DFT results

formula  space group  functional  formation energy [eV per atom]
calcium germanide Ca2Ge  #62  r2SCAN+rVV10  -0.74